NbW₂Si₆(1 0 0) in No. 12, 11.9 Å thick film by LDA => DOS within ~0.2 eV of EF 0.332 states/eV per atom
η-Hf₃N₂(112̄0), 6.4 Å thick film by GGA-PBEsol => DOS within ~0.2 eV of EF 0.696 states/eV per atom
NiCuSb2 in P-3m1, (10-10) surface, 10.5 Å film by r²SCAN => DOS within ~0.2 eV of EF 0.442 states/eV per atom
Hf₂TiC₃(101̄0) in No. 164, 8.3 Å thick film by LDA => DOS within ~0.2 eV of EF 0.558 states/eV per atom
Janus PtSSe in No. 156, 2D sheet, 3L by GGA-PBE (remark: doubtful) => DOS within ~0.2 eV of EF 0.130 states/eV per atom
RhCo(101̄0) in No. 166, 4.5 Å thick film by LDA => DOS within ~0.2 eV of EF 1.677 states/eV per atom, spin polarization ratio near the Fermi energy -14.86 %, largest atomic spin magnetic moment 1.850 μ_B
NaFeO₂(112̄0) in No. 166, 7.1 Å thick film by RPBE => DOS within ~0.2 eV of EF 0.634 states/eV per atom, spin polarization ratio near the Fermi energy -32.80 %, largest atomic spin magnetic moment 2.837 μ_B
Zr2Ag in I4/mmm, (001) surface, 6.0 Å film by r²SCAN => DOS within ~0.2 eV of EF 1.788 states/eV per atom
MoReS2Te2 in Imm2, (110) surface, 15.0 Å film by RPBE => DOS within ~0.2 eV of EF 0.304 states/eV per atom
Mo₂N(101̄1) in No. 166, 12.2 Å thick film by LDA => DOS within ~0.2 eV of EF 0.620 states/eV per atom
TiFeB₂(1 0 0) in No. 31, 4.5 Å thick film by r²SCAN (remark: not the ground state) => DOS within ~0.2 eV of EF 0.512 states/eV per atom, spin polarization ratio near the Fermi energy 17.99 %, largest atomic spin magnetic moment 2.185 μ_B
C49 ZrSi₂ by GGA-PBE => DOS within ~0.2 eV of EF 0.231 states/eV per atom
B2 MgPd(1 1 0), 9.0 Å thick film by LDA (VWN) => DOS within ~0.2 eV of EF 0.423 states/eV per atom
HfTiSi₂, (010) slab, thickness: approx. 10 Å, indexing: ordered cell, substitution: Zr for outermost Hf by RPBE => DOS within ~0.2 eV of EF 0.608 states/eV per atom, spin polarization ratio near the Fermi energy -7.29 %, largest atomic spin magnetic moment 0.459 μ_B
W₃GeSi₅ in No. 42 by GGA-PBE (remark: doubtful) => DOS within ~0.2 eV of EF 0.106 states/eV per atom
TaV4, (110) film, about 8 Å thick ({321} on the underlying cubic axes) by GGA-PBE => DOS within ~0.2 eV of EF 1.470 states/eV per atom
W₂MoSi₆(1 1 0) in No. 139, 4.5 Å thick film by r²SCAN => DOS within ~0.2 eV of EF 0.600 states/eV per atom
TaC, (110) slab, thickness ~8 Å, Ti replacing the outermost Ta atoms by GGA-PBEsol => DOS within ~0.2 eV of EF 0.354 states/eV per atom
RuPd₄AlI₂ in No. 139, 2D sheet, 2L by GGA-PBE => DOS within ~0.2 eV of EF 0.842 states/eV per atom
PtPd in No. 12 by GGA-PBEsol => DOS within ~0.2 eV of EF 1.978 states/eV per atom, Fermi velocity averaged over the Fermi surface 2.835 10⁵ m/s
CdI2-type FeBr₂, 2D sheet, 2L by LDA (VWN) => DOS within ~0.2 eV of EF 1.013 states/eV per atom, spin polarization ratio near the Fermi energy -100 %, largest atomic spin magnetic moment 3.452 μ_B
Li, (0001) film, about 10 Å thick by GGA-PBEsol => DOS within ~0.2 eV of EF 0.520 states/eV per atom
Fe₃Ni₂ in No. 166 by GGA-PBEsol => DOS within ~0.2 eV of EF 1.149 states/eV per atom, spin polarization ratio near the Fermi energy -69.77 %, largest atomic spin magnetic moment 2.667 μ_B; vs observed: Fe0.6Ni0.4 (alloy, Fm-3m): ordered moment 2.44 μB (polycrystal, for Fe, 298 K, disordered, neutron scattering)
CoSi₂, (111) slab, thickness ~12 Å, Cu replacing the outermost Si atoms by GGA-PBEsol => DOS within ~0.2 eV of EF 0.457 states/eV per atom
Ni(1 1 0), 6.1 Å thick film by GGA-PBE => DOS within ~0.2 eV of EF 1.706 states/eV per atom, spin polarization ratio near the Fermi energy -79.73 %, largest atomic spin magnetic moment 0.766 μ_B
TiWRu₂ in No. 123 by GGA-PBE => DOS within ~0.2 eV of EF 0.741 states/eV per atom, Fermi velocity averaged over the Fermi surface 4.350 10⁵ m/s
SrYCoO₄(1 0 0) in No. 107, 9.2 Å thick film by GGA-PBEsol => DOS within ~0.2 eV of EF 0.419 states/eV per atom
L10 MnGa(1 0 1), 8.7 Å thick film by GGA-PBE => DOS within ~0.2 eV of EF 0.665 states/eV per atom, spin polarization ratio near the Fermi energy -28.74 %, largest atomic spin magnetic moment 3.010 μ_B
TiPtSi2 in Pmn21 by GGA-PBEsol => DOS within ~0.2 eV of EF 0.430 states/eV per atom
Na₆SiTe(112̄0) in No. 187, 5.3 Å thick film by LDA => DOS within ~0.2 eV of EF 0.231 states/eV per atom
B11 TiAg in P4/nmm, (110) surface, 4.1 Å film by WC => DOS within ~0.2 eV of EF 1.272 states/eV per atom
Nb₂Mn(0001) in No. 164, 5.7 Å thick film by GGA-PBE (remark: doubtful) => DOS within ~0.2 eV of EF 1.111 states/eV per atom